Relaxed structures from a DFT study of Al on Sn's site next to Ga on Sn's site in SnO2 (P42/mnm)

They can include metastable forms and reference structures, such as a clean host or a free molecule. Learned potentials proposed many of the starting structures, and made any amorphous part.

A periodic cell (AlGaO80Sn38, charge -1, net moment 1 μB), relaxed in HSE06:
120
Lattice="9.5091 -4.7546 -6.3757 -4.7546 -9.5091 6.3757 -9.5091 4.7546 -6.3757" pbc="T T T"
O 0.878 -0.887 -11.276
O 1.424 -3.288 -9.575
O -1.457 -1.439 -9.57
O -3.283 1.446 -9.568
O -3.796 -5.729 -7.951
O -0.924 -3.824 -7.969
O 3.804 -3.833 -7.972
Sn -2.377 -2.363 -7.973
Sn 2.341 -2.377 -7.972
O -3.845 -0.911 -7.965
O 0.91 -0.903 -7.995
O -5.695 0.945 -7.975
O -3.383 -8.142 -6.412
O -1.493 -6.262 -6.431
O 3.301 -6.217 -6.373
Sn -4.724 -4.767 -6.396
Sn -0.038 -4.786 -6.384
Sn 4.742 -4.744 -6.375
O -3.289 -3.288 -6.372
O 1.421 -3.299 -6.37
O 6.173 -3.276 -6.372
O -6.213 -1.457 -6.378
O -1.456 -1.441 -6.375
Sn -4.778 0.028 -6.376
O -8.045 1.421 -6.376
O -3.291 1.458 -6.376
O -5.648 -8.614 -4.901
O -0.945 -8.603 -4.793
O 3.844 -8.602 -4.764
Sn -7.098 -7.161 -4.793
Sn -2.342 -7.111 -4.793
Sn 2.385 -7.146 -4.779
Sn 7.146 -7.107 -4.795
O -3.826 -5.703 -4.796
O 0.905 -5.694 -4.787
O 5.661 -5.668 -4.778
O -0.943 -3.852 -4.784
O -5.65 -3.835 -4.789
O 3.808 -3.829 -4.778
Sn -7.126 -2.389 -4.783
Sn -2.371 -2.354 -4.773
Sn 2.35 -2.367 -4.78
O -8.587 -0.935 -4.781
O -3.842 -0.907 -4.786
O 0.916 -0.9 -4.753
O -5.697 0.942 -4.777
Sn -7.186 2.414 -4.795
Sn -4.751 -9.492 -3.269
O -1.484 -10.958 -3.194
Sn 0 -9.533 -3.187
Sn 4.801 -9.547 -3.17
O 1.45 -8.064 -3.19
O -3.283 -8.045 -3.211
O 6.223 -8.049 -3.193
O -6.185 -6.222 -3.197
O -1.447 -6.213 -3.182
O 3.289 -6.207 -3.187
Sn -4.739 -4.753 -3.191
Sn 0.001 -4.754 -3.186
Sn -9.541 -4.739 -3.173
Sn 4.742 -4.739 -3.184
O -8.052 -3.303 -3.186
O -3.288 -3.289 -3.18
O 1.434 -3.288 -3.181
O -10.958 -1.461 -3.171
O -6.207 -1.461 -3.19
O -1.44 -1.435 -3.183
Sn -9.529 -0.014 -3.19
Sn -4.766 0.016 -3.191
O -3.293 1.454 -3.183
Ga -11.823 -2.329 -1.667
Sn 2.42 -11.929 -1.578
O 0.933 -10.457 -1.601
O -5.661 -8.58 -1.619
O -0.912 -8.603 -1.59
O 3.857 -8.588 -1.604
Sn -7.121 -7.13 -1.6
Sn -2.373 -7.148 -1.586
Sn 2.382 -7.146 -1.596
O -8.583 -5.673 -1.602
O -3.823 -5.677 -1.595
O 0.918 -5.693 -1.596
O -10.476 -3.814 -1.58
O -5.675 -3.838 -1.596
O -0.923 -3.837 -1.591
Sn -7.132 -2.377 -1.596
Sn -2.35 -2.341 -1.582
Sn 2.325 -2.334 -1.578
O -8.577 -0.913 -1.593
O -3.842 -0.908 -1.595
O 0.866 -0.905 -1.467
O -1.471 -10.971 -0.004
O 3.288 -10.936 0.001
Sn -4.755 -9.497 0.005
Sn 0.02 -9.546 0.004
O -3.295 -8.055 0.01
O 1.469 -8.073 -0.002
O -10.95 -6.222 0.003
O -6.201 -6.208 -0.001
O -1.456 -6.225 0.01
Sn -0.004 -4.769 0.001
Sn -9.522 -4.745 -0.021
Sn -4.743 -4.747 0.004
O -8.049 -3.303 0
O -3.297 -3.284 -0.005
O -1.441 -1.425 0.007
Al -0.115 -0.105 -0.001
O 0.923 -10.447 1.617
O -5.66 -8.578 1.624
O -0.914 -8.599 1.582
Sn -7.12 -7.132 1.599
Sn -2.373 -7.148 1.633
O -8.584 -5.671 1.585
O -3.819 -5.68 1.587
O -0.925 -3.834 1.587
O -1.488 -10.953 3.197
O -3.266 -8.027 3.246
O -6.191 -6.229 3.2
Sn -4.716 -9.464 3.281
O -5.662 -8.633 4.908

A periodic cell (AlGaO80Sn38, charge -2), relaxed in HSE06:
120
Lattice="9.5091 -4.7546 -6.3757 -4.7546 -9.5091 6.3757 -9.5091 4.7546 -6.3757" pbc="T T T"
O 0.892 -0.883 -11.256
O 1.414 -3.305 -9.576
O -1.454 -1.43 -9.562
O -3.281 1.449 -9.566
O -3.803 -5.694 -7.968
O -0.921 -3.815 -7.969
O 3.804 -3.836 -7.972
Sn -2.378 -2.365 -7.975
Sn 2.329 -2.391 -7.974
O -3.846 -0.908 -7.965
O 0.907 -0.91 -7.99
O -5.697 0.943 -7.978
Al -4.713 -9.461 -6.385
O -3.344 -8.101 -6.427
O -1.482 -6.254 -6.423
O 3.308 -6.217 -6.374
Sn -4.717 -4.779 -6.395
Sn -0.056 -4.805 -6.384
Sn 4.749 -4.741 -6.376
O -3.292 -3.281 -6.373
O 1.416 -3.313 -6.372
O 6.175 -3.269 -6.373
O -6.221 -1.445 -6.379
O -1.459 -1.435 -6.376
Sn -4.779 0.034 -6.377
O -8.046 1.413 -6.377
O -3.288 1.459 -6.377
O -5.64 -8.597 -4.881
Sn -2.423 -7.19 -4.869
O -0.92 -8.609 -4.777
O 3.849 -8.593 -4.769
Sn -7.088 -7.16 -4.791
Sn 2.383 -7.145 -4.781
Sn 7.18 -7.076 -4.81
O -3.823 -5.668 -4.779
O 0.919 -5.689 -4.787
O 5.67 -5.657 -4.78
O -5.649 -3.822 -4.792
O -0.937 -3.839 -4.784
O 3.808 -3.832 -4.78
Sn -7.126 -2.389 -4.784
Sn -2.373 -2.357 -4.774
Sn 2.338 -2.382 -4.781
O -8.595 -0.946 -4.779
O -3.844 -0.905 -4.788
O 0.912 -0.908 -4.762
O -5.699 0.94 -4.775
Sn -7.196 2.412 -4.792
Sn -4.752 -9.493 -3.266
O -1.481 -10.972 -3.187
Sn 0.001 -9.536 -3.19
Sn 4.809 -9.528 -3.171
O -3.295 -8.055 -3.199
O 1.46 -8.069 -3.189
O 6.23 -8.025 -3.21
O -6.185 -6.207 -3.194
O -1.469 -6.238 -3.221
O 3.292 -6.205 -3.189
Sn -0.025 -4.78 -3.194
Sn -9.537 -4.746 -3.173
Sn -4.728 -4.737 -3.191
Sn 4.744 -4.737 -3.185
O -8.043 -3.309 -3.189
O -3.282 -3.265 -3.165
O 1.425 -3.305 -3.181
O -6.204 -1.459 -3.19
O -1.439 -1.428 -3.195
Sn -9.557 -0.043 -3.183
Sn -4.764 0.018 -3.192
O -3.293 1.458 -3.187
O -10.98 -1.486 -3.135
Sn 2.429 -11.926 -1.582
O 0.933 -10.459 -1.602
O -5.664 -8.577 -1.614
O -0.91 -8.607 -1.589
O 3.858 -8.574 -1.6
Sn -7.115 -7.123 -1.599
Sn -2.365 -7.142 -1.602
Sn 2.382 -7.146 -1.596
O -8.58 -5.68 -1.597
O -3.817 -5.669 -1.593
O 0.908 -5.705 -1.6
O -10.451 -3.831 -1.596
O -5.669 -3.83 -1.594
O -0.926 -3.844 -1.594
Ga -11.933 -2.437 -1.563
Sn -7.134 -2.378 -1.595
Sn -2.317 -2.309 -1.568
Sn 2.317 -2.336 -1.584
O -8.568 -0.911 -1.593
O -3.834 -0.897 -1.596
O 0.874 -0.909 -1.494
O -1.475 -10.982 -0.005
O 3.277 -10.924 0
Sn 0.016 -9.552 0.004
Sn -4.75 -9.492 0.003
O 1.466 -8.075 -0.002
O -3.288 -8.048 0.011
O -10.948 -6.244 0.002
O -6.19 -6.202 -0.002
O -1.455 -6.226 0.01
Sn -0.006 -4.771 0.001
Sn -9.541 -4.743 -0.02
Sn -4.728 -4.737 0.003
O -8.045 -3.307 0
O -3.285 -3.266 -0.005
O -1.4 -1.39 0.006
O 0.925 -10.45 1.616
O -5.663 -8.576 1.616
O -0.913 -8.605 1.582
Sn -7.116 -7.124 1.596
O -8.582 -5.677 1.581
O -3.816 -5.673 1.586
O -0.926 -3.84 1.589
Sn -2.366 -7.142 1.652
O -1.484 -10.969 3.187
O -3.282 -8.042 3.238
O -6.193 -6.212 3.194
Sn -4.723 -9.47 3.272
O -5.663 -8.622 4.883

A periodic cell (AlGaO80Sn38, charge -1, net moment 1 μB), relaxed in DD-r2SCAN (24.3% exact exchange):
120
Lattice="9.4416 -4.7208 -6.343 -4.7208 -9.4416 6.343 -9.4416 4.7208 -6.343" pbc="T T T"
O 0.876 -0.882 -11.218
O 1.414 -3.266 -9.527
O -1.443 -1.426 -9.521
O -3.26 1.435 -9.52
O 0.907 -0.897 -7.955
O -3.763 -5.693 -7.91
O -0.917 -3.793 -7.929
O 3.776 -3.804 -7.932
Sn 2.326 -2.36 -7.932
Sn -2.358 -2.345 -7.934
O -3.814 -0.906 -7.925
O -5.655 0.941 -7.935
O -3.356 -8.083 -6.381
O -1.478 -6.214 -6.399
Sn -0.035 -4.751 -6.352
Sn -4.688 -4.733 -6.364
O 3.281 -6.171 -6.341
Sn 4.711 -4.71 -6.343
O -3.265 -3.266 -6.34
O 1.411 -3.277 -6.338
O 6.128 -3.253 -6.34
O -6.164 -1.444 -6.346
O -1.442 -1.429 -6.343
Sn -4.742 0.028 -6.344
O -7.987 1.408 -6.344
O -3.268 1.447 -6.345
O -5.609 -8.549 -4.875
O -0.938 -8.539 -4.77
Sn -7.047 -7.108 -4.769
Sn -2.321 -7.057 -4.768
Sn 2.37 -7.095 -4.755
Sn 7.097 -7.057 -4.771
O -3.796 -5.665 -4.773
O 0.903 -5.655 -4.763
O 5.625 -5.629 -4.755
O -5.61 -3.806 -4.765
O -0.936 -3.822 -4.76
O 3.781 -3.8 -4.754
Sn -7.073 -2.372 -4.76
Sn 2.336 -2.35 -4.756
O -8.522 -0.93 -4.757
O -3.811 -0.902 -4.762
O -5.656 0.938 -4.753
Sn -7.132 2.396 -4.772
O 3.817 -8.539 -4.74
Sn -2.352 -2.337 -4.749
O 0.912 -0.895 -4.73
Sn -4.715 -9.423 -3.254
O -1.469 -10.878 -3.178
Sn 0.002 -9.465 -3.172
Sn 4.771 -9.481 -3.154
O -3.259 -7.988 -3.196
O 1.439 -8.008 -3.174
O 6.18 -7.994 -3.177
O -6.138 -6.175 -3.182
O -1.432 -6.166 -3.165
O 3.269 -6.16 -3.172
Sn -9.473 -4.703 -3.158
Sn -4.704 -4.718 -3.175
Sn 0.005 -4.719 -3.17
Sn 4.71 -4.704 -3.168
O -7.996 -3.281 -3.171
O -3.264 -3.267 -3.165
O 1.425 -3.266 -3.165
O -10.876 -1.448 -3.155
O -6.159 -1.448 -3.175
O -1.426 -1.422 -3.168
Sn -9.459 -0.013 -3.174
Sn -4.731 0.016 -3.176
O -3.27 1.443 -3.167
Ga -11.737 -2.311 -1.66
Sn 2.403 -11.842 -1.571
O 0.93 -10.384 -1.594
O -5.621 -8.516 -1.611
O -0.905 -8.54 -1.583
O 3.831 -8.526 -1.597
Sn -7.069 -7.078 -1.593
Sn -2.354 -7.097 -1.578
Sn 2.368 -7.095 -1.588
O 0.916 -5.654 -1.589
O -8.52 -5.632 -1.595
O -3.792 -5.639 -1.588
O -10.404 -3.782 -1.571
O -5.635 -3.808 -1.589
O -0.916 -3.807 -1.583
Sn -7.08 -2.36 -1.588
Sn -2.331 -2.324 -1.575
Sn 2.312 -2.318 -1.57
O -8.512 -0.907 -1.586
O -3.811 -0.903 -1.588
O 0.864 -0.902 -1.462
O -1.457 -10.891 -0.005
O 3.268 -10.855 0
Sn 0.022 -9.478 0.003
Sn -4.72 -9.429 0.004
O -3.272 -7.999 0.01
O 1.459 -8.018 -0.003
O -10.868 -6.175 0.002
O -6.154 -6.162 -0.002
O -1.442 -6.178 0.009
Sn -9.453 -4.709 -0.022
Sn -4.708 -4.713 0.003
Sn -0.002 -4.735 0.001
O -7.992 -3.28 -0.001
O -3.274 -3.262 -0.006
O -1.428 -1.414 0.006
Al -0.114 -0.105 -0.002
O 0.92 -10.373 1.609
O -5.62 -8.515 1.615
O -0.908 -8.535 1.572
Sn -7.068 -7.08 1.59
Sn -2.355 -7.097 1.624
O -8.52 -5.631 1.576
O -3.789 -5.642 1.577
O -0.918 -3.805 1.578
O -1.473 -10.873 3.18
O -3.243 -7.972 3.229
O -6.143 -6.182 3.183
Sn -4.682 -9.397 3.264
O -5.624 -8.57 4.881

A periodic cell (AlGaO80Sn38, charge -2), relaxed in DD-r2SCAN (24.3% exact exchange):
120
Lattice="9.4416 -4.7208 -6.343 -4.7208 -9.4416 6.343 -9.4416 4.7208 -6.343" pbc="T T T"
O 0.891 -0.879 -11.194
O 1.406 -3.282 -9.525
O -1.44 -1.416 -9.51
O -3.259 1.44 -9.515
O -3.769 -5.657 -7.926
O -0.913 -3.784 -7.926
O 3.777 -3.806 -7.929
Sn 2.315 -2.373 -7.931
Sn -2.359 -2.346 -7.933
O -3.814 -0.902 -7.922
O 0.905 -0.903 -7.947
O -5.656 0.94 -7.936
Al -4.681 -9.395 -6.352
O -3.321 -8.045 -6.393
O -1.467 -6.206 -6.389
Sn -4.679 -4.746 -6.361
O 3.289 -6.17 -6.34
Sn -0.052 -4.768 -6.35
Sn 4.718 -4.706 -6.342
O -3.267 -3.258 -6.339
O 1.407 -3.29 -6.338
O 6.13 -3.245 -6.339
O -6.172 -1.432 -6.345
O -1.445 -1.421 -6.342
Sn -4.742 0.035 -6.343
O -7.987 1.401 -6.343
O -3.265 1.45 -6.343
O -5.602 -8.531 -4.852
Sn -7.037 -7.104 -4.765
Sn -2.405 -7.139 -4.843
Sn 2.369 -7.093 -4.755
Sn 7.133 -7.024 -4.784
O -3.791 -5.629 -4.752
O 0.917 -5.649 -4.761
O 5.635 -5.617 -4.754
O -5.607 -3.792 -4.767
O -0.929 -3.808 -4.759
O 3.781 -3.802 -4.754
Sn -7.072 -2.371 -4.758
Sn 2.325 -2.363 -4.755
O -8.529 -0.94 -4.753
O -3.812 -0.898 -4.763
Sn -7.14 2.395 -4.766
O -0.914 -8.543 -4.75
O 3.823 -8.529 -4.743
Sn -2.354 -2.338 -4.748
O 0.909 -0.902 -4.736
O -5.658 0.937 -4.749
O -1.465 -10.891 -3.169
Sn 0.003 -9.466 -3.172
Sn 4.78 -9.46 -3.154
Sn -4.716 -9.423 -3.247
O -3.271 -7.998 -3.18
O 1.451 -8.012 -3.171
O 6.187 -7.969 -3.193
O -6.138 -6.158 -3.175
O -1.454 -6.191 -3.204
O 3.274 -6.158 -3.171
Sn -9.469 -4.708 -3.155
Sn -4.691 -4.702 -3.173
Sn -0.022 -4.745 -3.177
Sn 4.714 -4.702 -3.168
O -7.985 -3.286 -3.171
O 1.417 -3.284 -3.164
O -6.155 -1.446 -3.172
O -1.424 -1.414 -3.178
Sn -9.486 -0.04 -3.165
Sn -4.728 0.019 -3.174
O -3.27 1.449 -3.17
O -3.257 -3.242 -3.147
O -10.898 -1.472 -3.117
Sn 2.412 -11.837 -1.573
O 0.931 -10.384 -1.593
O -5.623 -8.512 -1.604
O -0.902 -8.542 -1.579
O 3.834 -8.511 -1.59
Sn -7.064 -7.069 -1.589
Sn -2.346 -7.089 -1.592
Sn 2.369 -7.095 -1.586
O 0.906 -5.665 -1.59
O -8.516 -5.637 -1.587
O -3.785 -5.628 -1.584
O -10.38 -3.796 -1.586
O -5.627 -3.799 -1.584
O -0.918 -3.813 -1.585
Ga -11.846 -2.418 -1.554
Sn -7.081 -2.36 -1.585
Sn -2.296 -2.29 -1.559
Sn 2.305 -2.32 -1.574
O -8.502 -0.904 -1.584
O -3.801 -0.891 -1.586
O 0.871 -0.906 -1.487
O -1.46 -10.901 -0.003
O 3.258 -10.842 0.002
Sn 0.018 -9.482 0.005
Sn -4.714 -9.422 0.005
O -3.264 -7.991 0.012
O 1.457 -8.019 -0.001
O -10.865 -6.196 0.003
O -6.142 -6.153 -0.001
O -1.44 -6.178 0.011
Sn -9.473 -4.705 -0.018
Sn -4.691 -4.701 0.005
Sn -0.003 -4.736 0.002
O -7.988 -3.283 0.001
O -3.26 -3.242 -0.004
O -1.384 -1.376 0.007
O 0.922 -10.375 1.61
O -5.623 -8.511 1.609
O -0.906 -8.54 1.574
Sn -7.063 -7.07 1.589
Sn -2.347 -7.09 1.645
O -8.517 -5.636 1.573
O -3.784 -5.633 1.578
O -0.918 -3.809 1.582
O -1.468 -10.888 3.172
O -3.258 -7.985 3.222
O -6.145 -6.164 3.179
Sn -4.687 -9.402 3.256
O -5.625 -8.557 4.856

A periodic cell (AlGaO80Sn38, charge -1, net moment 1 μB), relaxed in r2SCAN:
120
Lattice="9.5192 -4.7596 -6.4013 -4.7596 -9.5192 6.4013 -9.5192 4.7596 -6.4013" pbc="T T T"
O 0.889 -0.88 -11.325
O 1.42 -3.294 -9.616
O -1.453 -1.435 -9.61
O -3.281 1.445 -9.609
O -3.797 -5.736 -7.983
O -0.924 -3.824 -8.001
O 3.809 -3.837 -8.005
Sn -2.377 -2.365 -8.006
Sn 2.342 -2.384 -8.005
O -3.845 -0.912 -7.998
O 0.913 -0.906 -8.027
O -5.699 0.945 -8.01
O -3.389 -8.153 -6.453
O -1.496 -6.271 -6.462
O 3.309 -6.223 -6.399
Sn -4.728 -4.771 -6.421
Sn -0.042 -4.796 -6.41
Sn 4.75 -4.748 -6.401
O -3.292 -3.29 -6.398
O 1.421 -3.307 -6.396
O 6.182 -3.278 -6.398
O -6.218 -1.455 -6.404
O -1.454 -1.439 -6.401
Sn -4.779 0.027 -6.402
O -8.052 1.42 -6.403
O -3.293 1.46 -6.403
O -5.643 -8.613 -4.925
O -0.944 -8.615 -4.813
O 3.851 -8.608 -4.784
Sn -7.105 -7.161 -4.813
Sn 2.389 -7.153 -4.799
Sn -2.369 -7.143 -4.836
Sn 7.164 -7.107 -4.819
O -3.83 -5.705 -4.815
O 0.91 -5.701 -4.808
O 5.675 -5.672 -4.8
O -0.943 -3.853 -4.804
O -5.655 -3.834 -4.808
O 3.813 -3.833 -4.797
Sn -7.133 -2.391 -4.803
Sn -2.371 -2.356 -4.793
Sn 2.351 -2.374 -4.8
O -8.597 -0.94 -4.799
O -3.841 -0.908 -4.805
O 0.919 -0.902 -4.774
O -5.701 0.943 -4.795
Sn -7.189 2.413 -4.815
Sn -4.753 -9.501 -3.279
O -1.484 -10.97 -3.206
Sn 4.811 -9.553 -3.183
Sn 0 -9.542 -3.201
O -3.291 -8.058 -3.223
O 1.453 -8.075 -3.203
O 6.234 -8.054 -3.21
O -6.187 -6.224 -3.211
O -1.455 -6.228 -3.211
O 3.296 -6.212 -3.201
Sn -4.739 -4.753 -3.204
Sn -0.005 -4.767 -3.202
Sn -9.552 -4.743 -3.186
Sn 4.751 -4.745 -3.198
O -8.061 -3.308 -3.199
O -3.287 -3.286 -3.19
O 1.431 -3.294 -3.192
O -10.976 -1.47 -3.168
O -6.21 -1.461 -3.204
O -1.434 -1.431 -3.196
Sn -9.545 -0.021 -3.201
Sn -4.768 0.015 -3.204
O -3.292 1.454 -3.195
Ga -11.861 -2.355 -1.652
Sn 2.422 -11.935 -1.586
O 0.934 -10.469 -1.609
O -5.667 -8.586 -1.625
O -0.913 -8.611 -1.597
O 3.864 -8.593 -1.611
Sn -2.372 -7.152 -1.597
Sn 2.386 -7.153 -1.603
Sn -7.126 -7.135 -1.607
O -8.592 -5.68 -1.61
O -3.822 -5.681 -1.602
O 0.917 -5.704 -1.605
O -10.491 -3.818 -1.585
O -5.678 -3.838 -1.603
O -0.925 -3.842 -1.598
Sn -7.138 -2.38 -1.602
Sn -2.341 -2.335 -1.585
Sn 2.333 -2.342 -1.586
O -8.582 -0.913 -1.6
O -3.838 -0.907 -1.601
O 0.875 -0.901 -1.472
O -1.472 -10.984 -0.005
O 3.286 -10.937 0
Sn 0.019 -9.556 0.004
Sn -4.756 -9.505 0.004
O -3.296 -8.061 0.009
O 1.471 -8.084 -0.002
O -10.953 -6.238 0.001
O -6.203 -6.211 -0.002
O -1.455 -6.23 0.01
Sn -9.533 -4.751 -0.021
Sn -0.003 -4.775 0.001
Sn -4.743 -4.749 0.003
O -8.057 -3.309 -0.001
O -3.295 -3.282 -0.006
O -1.42 -1.409 0.006
Al -0.078 -0.071 -0.003
O 0.924 -10.459 1.625
O -5.664 -8.584 1.629
O -0.916 -8.606 1.588
Sn -2.373 -7.152 1.643
Sn -7.125 -7.137 1.604
O -8.591 -5.679 1.592
O -3.819 -5.685 1.593
O -0.926 -3.839 1.593
O -1.489 -10.966 3.208
O -6.193 -6.231 3.212
Sn -4.72 -9.474 3.288
O -3.272 -8.039 3.261
O -5.661 -8.636 4.929

A periodic cell (AlGaO80Sn38, charge -2), relaxed in r2SCAN:
120
Lattice="9.5192 -4.7596 -6.4013 -4.7596 -9.5192 6.4013 -9.5192 4.7596 -6.4013" pbc="T T T"
O 0.895 -0.881 -11.305
O 1.415 -3.307 -9.614
O -1.452 -1.428 -9.599
O -3.282 1.451 -9.603
O -3.799 -5.705 -7.998
O -0.919 -3.815 -8
O 3.808 -3.838 -8.002
Sn -2.378 -2.365 -8.006
Sn 2.333 -2.392 -8.004
O -3.847 -0.908 -7.995
O 0.911 -0.909 -8.021
O -5.702 0.948 -8.01
O -3.348 -8.111 -6.455
O -1.481 -6.26 -6.453
Al -4.718 -9.471 -6.41
O 3.316 -6.222 -6.398
Sn -4.717 -4.784 -6.42
Sn -0.054 -4.808 -6.408
Sn 4.756 -4.744 -6.4
O -3.294 -3.284 -6.397
O 1.418 -3.316 -6.396
O 6.18 -3.269 -6.397
O -6.224 -1.444 -6.403
O -1.458 -1.433 -6.4
Sn -4.782 0.036 -6.401
O -8.051 1.412 -6.401
O -3.289 1.462 -6.402
O -5.643 -8.604 -4.905
Sn -2.425 -7.198 -4.89
O -0.92 -8.615 -4.794
O 3.856 -8.601 -4.786
Sn -7.093 -7.164 -4.809
Sn 2.388 -7.151 -4.799
Sn 7.191 -7.081 -4.829
O -3.822 -5.674 -4.797
O 0.923 -5.694 -4.805
O 5.68 -5.662 -4.798
O -5.651 -3.823 -4.811
O -0.937 -3.841 -4.802
O 3.813 -3.834 -4.798
Sn -7.13 -2.391 -4.802
Sn -2.373 -2.357 -4.792
Sn 2.343 -2.383 -4.799
O -8.601 -0.947 -4.796
O -3.844 -0.905 -4.807
O 0.916 -0.907 -4.779
O -5.704 0.945 -4.792
Sn -7.201 2.416 -4.81
Sn -4.754 -9.5 -3.278
O -1.48 -10.98 -3.198
Sn 0.003 -9.544 -3.201
Sn 4.82 -9.538 -3.182
O -3.296 -8.063 -3.211
O 1.463 -8.078 -3.2
O 6.239 -8.033 -3.223
O -6.188 -6.21 -3.205
O -1.467 -6.244 -3.235
O 3.299 -6.209 -3.2
Sn -0.023 -4.784 -3.206
Sn -9.547 -4.747 -3.184
Sn -4.729 -4.74 -3.202
Sn 4.752 -4.74 -3.197
O -8.05 -3.312 -3.2
O -3.283 -3.267 -3.175
O 1.427 -3.309 -3.192
O -6.207 -1.459 -3.201
O -1.436 -1.425 -3.206
Sn -9.565 -0.041 -3.194
Sn -4.767 0.019 -3.203
O -3.294 1.46 -3.198
O -10.99 -1.487 -3.141
Sn 2.434 -11.937 -1.587
O 0.938 -10.47 -1.608
O -5.668 -8.583 -1.62
O -0.909 -8.614 -1.594
O 3.867 -8.581 -1.605
Sn 2.388 -7.153 -1.601
Sn -7.121 -7.127 -1.604
Sn -2.365 -7.148 -1.607
O -8.586 -5.683 -1.602
O -3.816 -5.674 -1.598
O 0.912 -5.712 -1.605
O -10.466 -3.827 -1.601
O -5.673 -3.832 -1.599
O -0.925 -3.846 -1.599
Ga -11.943 -2.438 -1.567
Sn -7.139 -2.379 -1.6
Sn -2.314 -2.308 -1.573
Sn 2.321 -2.337 -1.589
O -8.572 -0.909 -1.598
O -3.833 -0.897 -1.601
O 0.875 -0.909 -1.493
O -1.474 -10.991 -0.004
O 3.282 -10.93 0.002
Sn 0.019 -9.562 0.005
Sn -4.753 -9.499 0.004
O -3.289 -8.056 0.013
O 1.47 -8.085 -0.001
O -10.954 -6.249 0.003
O -6.193 -6.205 0
O -1.453 -6.23 0.012
Sn -0.003 -4.775 0.002
Sn -9.551 -4.744 -0.019
Sn -4.73 -4.74 0.005
O -8.052 -3.31 0.001
O -3.286 -3.267 -0.004
O -1.393 -1.384 0.008
O 0.929 -10.461 1.626
O -5.667 -8.582 1.625
O -0.912 -8.611 1.589
Sn -7.121 -7.129 1.604
O -8.588 -5.682 1.588
O -3.815 -5.678 1.594
O -0.925 -3.842 1.596
Sn -2.366 -7.148 1.662
O -1.483 -10.978 3.202
O -6.195 -6.216 3.208
Sn -4.725 -9.478 3.288
O -3.282 -8.049 3.257
O -5.667 -8.631 4.908
